Computed values

tetragonal Sc$_{6}$Ru$_{4}$FeCo (space group P4/mmm), (1+1) SL by WC -> spin polarisation near the Fermi level -21.95 %, largest spin moment on one atom 1.676 μB
Ir2Co2SiGe (space group P4mm), 1 + 1 superlattice by v2-sregTM -> spin polarisation near the Fermi level -24.33 %, largest spin moment on one atom 1.040 μB